Computed values

crystal; space group; case; method; remark; result
sulvanite-type Cu3NbTe4; -; -; r2SCAN+rVV10; -; "1D u_rms(Cu) at 298 K 0.115 Å; 1D u_rms(Nb) at 298 K 0.083 Å; 1D u_rms(Te) at 298 K 0.101 Å"
CrO6Sc2V; R3, rhombohedral; -; PBEsol+U; without LO-TO splitting; top zone-centre optical mode 647 cm⁻¹
CsAlO2 (cesium aluminate); Fd-3m, cubic; -; r²SCAN; -; theoretical direct gap E_g^dir 5.37 eV
BeCd3Te4; I-42m, tetragonal; -; r2SCAN with spin–orbit coupling; -; "undoped a-axis Seebeck coefficient at 900 K -521 μV/K; thermopower S (undoped, c direction, 900 K) -451 μV/K"
As2Be; P2_1/c, monoclinic; at 600 K; r²SCAN; -; "heat-carrier mean free path (median) 160 nm; median group velocity v_g of the heat carriers 2.9 km/s; τ_median of heat-conducting phonons 50 ps"
TlH2PO3 (thallium dihydrogen phosphite); Pna2_1, orthorhombic; electrons as charge carriers; r2SCAN with spin–orbit coupling; -; "Seebeck coefficient at 600 K and a carrier concentration of 1e+18 cm⁻³ -567 μV/K; Seebeck coefficient at 600 K and a carrier concentration of 1e+19 cm⁻³ -370 μV/K; Seebeck coefficient at 600 K and a carrier concentration of 1e+20 cm⁻³ -184 μV/K; Seebeck coefficient at 600 K and a carrier concentration of 1e+21 cm⁻³ -52 μV/K"
PtS2 (platinum disulfide); R-3m, rhombohedral; -; HSE06 with spin–orbit coupling; -; intrinsic electrical conductivity divided by the relaxation time at 900 K 0.0023 ×10¹⁸ per Ω m s
InSiTe3; P-31m, trigonal; electrons as charge carriers; r2SCAN with spin–orbit coupling; The undoped crystal's own electrons and holes change the coefficient by 10 μV/K or more up to 10¹⁸ per cm³ at 600 K and up to 10¹⁹ at 900 K, and the second set's often at heavier doping and lower temperature too. Those values hang on the gap, and on giving electrons and holes the same relaxation time. r2SCAN usually makes a gap too narrow. HSE06 gives these bands a gap of 0.81 eV; "peak τ-scaled power factor σS²/τ at 300 K 8.2 ×10¹⁰ W/(m K² s); peak τ-scaled power factor σS²/τ at 600 K 26 ×10¹⁰ W/(m K² s); peak τ-scaled power factor σS²/τ at 900 K 44 ×10¹⁰ W/(m K² s)"
CdO2Rb2; Pbcn, orthorhombic; -; HSE06; -; "clamped-ion dielectric permittivity ε(∞) 3.23; n 1.80; linear birefringence 0.158; sub-bandgap reflectance 0.081; electronic part of the polarisability (α_el) 10.8 Å³ per formula unit"
Sb2SrZn2; P-3m1, trigonal; electrons as charge carriers; r2SCAN with spin–orbit coupling; The undoped crystal's own electrons and holes change the coefficient by 10 μV/K or more up to 10¹⁹ per cm³ at 300 K, up to 10¹⁹ at 600 K and up to 10²⁰ at 900 K, and the second set's often at heavier doping and lower temperature too. Those values hang on the overlap, and on giving electrons and holes the same relaxation time. r2SCAN can close a real gap. HSE06 gives these bands a gap of 0.13 eV; "Seebeck coefficient at 900 K and a carrier concentration of 1e+18 cm⁻³ -45 μV/K; Seebeck coefficient at 900 K and a carrier concentration of 1e+19 cm⁻³ -52 μV/K; Seebeck coefficient at 900 K and a carrier concentration of 1e+20 cm⁻³ -85 μV/K"
RhSbSe; P2_13, cubic; electrons as charge carriers; r2SCAN with spin–orbit coupling; The undoped crystal's own electrons and holes change the coefficient by 10 μV/K or more up to 10¹⁸ per cm³ at 600 K and up to 10¹⁹ at 900 K, and the second set's often at heavier doping and lower temperature too. Those values, of which some even have their sign reversed, hang on the gap, and on giving electrons and holes the same relaxation time. r2SCAN usually makes a gap too narrow. HSE06 gives these bands a gap of 1.13 eV; "peak τ-scaled power factor σS²/τ at 300 K 25 ×10¹⁰ W/(m K² s); peak τ-scaled power factor σS²/τ at 600 K 64 ×10¹⁰ W/(m K² s); peak τ-scaled power factor σS²/τ at 900 K 94 ×10¹⁰ W/(m K² s)"
As2FeO8Sc; I-4m2, tetragonal; at 300 K; r2SCAN+U; -; "heat-carrier mean free path (median) 5.5 nm; median group velocity v_g of the heat carriers 2.9 km/s; τ_median of heat-conducting phonons 1.7 ps"
AgBiS2 (silver bismuth sulfide); R-3m, rhombohedral; -; HSE06 with spin–orbit coupling; -; "n_i at 600 K 1.3e+17 per cm³; n_i at 900 K 2.4e+18 per cm³"
Al3CuSe5; P1, triclinic; at 600 K; r²SCAN; -; "phononic part of the thermal conductivity for heat flow along the crystallographic a axis 2.5 W/m·K; κ_ph ∥ b 2.8 W/m·K; lattice thermal conductivity along [001] 2.4 W/m·K"
ZnNi4O5; C2/m; -; r2SCAN+U; -; "average self-force constant of Zn 144 N/m; average self-force constant of Ni 202 N/m; average self-force constant of O 165 N/m"
Ta6Ni16Si7; Fm-3m; -; r²SCAN; -; "1D u_rms(Ta) at 0 K 0.029 Å; 1D u_rms(Ni) at 0 K 0.038 Å; 1D u_rms(Si) at 0 K 0.044 Å"
AuBaPSr; F-43m, cubic; -; HSE06 with spin–orbit coupling; -; "thermoelectric power of the undoped crystal at 600 K -261 μV/K; thermoelectric power of the undoped crystal at 900 K -172 μV/K"
BiMnS5Sr2; Cmc2_1, orthorhombic; at 300 K; r²SCAN; -; "median v_g of heat-carrying phonons along the κ_max direction 1.5 km/s; median lifetime of phonons carrying heat along the best-conducting direction 3.8 ps"
MgTiNi2Sb2; I-42d; holes; r2SCAN with spin–orbit coupling; The undoped crystal's own electrons and holes change the coefficient by 10 μV/K or more up to 10¹⁹ per cm³ at 600 K and up to 10²⁰ at 900 K, and the second set's often at heavier doping and lower temperature too. Those values hang on the gap, and on giving electrons and holes the same relaxation time. HSE06 gives these bands a gap of 0.54 eV; maximum PF/τ at 300 K with a Seebeck coefficient of at least 100 μV/K in magnitude 13 ×10¹⁰ W/(m K² s)
Y2Ti2O5S2 (YTOS); I4/mmm, tetragonal; -; HSE06 with spin–orbit coupling; -; intrinsic electrical conductivity divided by the relaxation time at 900 K 6.3e-05 ×10¹⁸ per Ω m s
NTi2Zn MAX phase; -; -; r²SCAN; -; "vibrational free energy at 50 K 57 meV atom⁻¹; vibrational free energy at 100 K 55 meV atom⁻¹; vibrational free energy at 200 K 44 meV atom⁻¹; vibrational free energy at 298 K 24 meV atom⁻¹; vibrational free energy at 600 K -73 meV atom⁻¹; vibrational free energy at 1000 K -258 meV atom⁻¹"
Cs3Fe2S4; Pnma; -; r2SCAN+rVV10; -; "rms displacement of Cs along the a axis at 298 K 0.149 Å; rms displacement of Cs along the b axis at 298 K 0.166 Å; Cs c-axis RMS displacement at 298 K 0.161 Å; rms displacement of Fe along the a axis at 298 K 0.116 Å; rms displacement of Fe along the b axis at 298 K 0.103 Å; Fe c-axis RMS displacement at 298 K 0.117 Å"
Au4CaMg2; I4/mmm, tetragonal; -; r²SCAN; -; "electron-phonon coupling parameter λ_ep 0.28; relative contribution of the three lowest phonon branches to λ 31 %; superconducting transition temperature 0.00 K; superconducting critical temperature T_c (anisotropic calculation) 0.00 K; electronic specific heat coefficient γ including electron-phonon enhancement 6.0 mJ/(K² mol of formula units); N(E_F) for both spins 0.29 per eV per atom"
MgO6Ti2Zn; R3, rhombohedral; at 300 K; r²SCAN; -; "wavenumber below which modes carry 50% of the heat in a polycrystal with 100 nm grains 89 cm⁻¹; wavenumber below which modes carry 90% of the heat in a polycrystal with 100 nm grains 313 cm⁻¹"
MgO4V2; I4_1/a, tetragonal; -; r2SCAN+U; -; "thermal expansion coefficient along the a axis at 300 K 3.8 10⁻⁶/K; α_b (300 K) 3.8 10⁻⁶/K; axial thermal expansivity α_c at 300 K 7.9 10⁻⁶/K"
GaInO5Zn2; P6_3/mmc, hexagonal; electrons as charge carriers; r2SCAN with spin–orbit coupling; -; "Seebeck coefficient at 900 K and a carrier concentration of 1e+18 cm⁻³ -458 μV/K; Seebeck coefficient at 900 K and a carrier concentration of 1e+19 cm⁻³ -266 μV/K; Seebeck coefficient at 900 K and a carrier concentration of 1e+20 cm⁻³ -106 μV/K"
α-As2BaZn2; Pnma, orthorhombic; -; r²SCAN; -; "strongest IR peak position 177 cm⁻¹; integrated IR intensity (strongest peak) 188 km/mol; combined IR intensity of all vibrational modes 1395 km/mol; maximum polar LO phonon wavenumber 229 cm⁻¹"
BaS4Tb2; Pnma, orthorhombic; -; r2SCAN+rVV10; -; "1D u_rms(Ba) at 298 K 0.092 Å; 1D u_rms(Tb) at 298 K 0.085 Å; 1D u_rms(S) at 298 K 0.090 Å"
Sr2ThH8; Immm; -; r²SCAN; without LO-TO splitting; top zone-centre optical mode 1299 cm⁻¹
AuCoS2; R-3m, rhombohedral; at 300 K; r²SCAN; -; "lattice thermal conductivity κ_L 34 W/m·K; isotopically pure lattice thermal conductivity 34 W/m·K; lattice thermal conductivity of a polycrystal with 100 nm grains 16 W/m·K; phononic thermal diffusivity 16 mm²/s; ρc_v 2.12 MJ/(m³ K); C_v-weighted anharmonic phonon linewidth as % of frequency 1.8"
O6Sc2W; P321, trigonal; -; r²SCAN; -; formation energy from the elements -3.21 eV atom⁻¹
CaO6RuSrY; Pc, monoclinic; -; r²SCAN; -; "phonon cut-off frequency ν_max 747 cm⁻¹; frequency of the highest longitudinal optical (LO) mode at the Γ point 747 cm⁻¹; centroid of the phonon DOS 317 cm⁻¹; Debye temp. (from avg. phonon frequency) 608 K; largest phonon band gap 110 cm⁻¹; E_ZPE 58.9 meV atom⁻¹"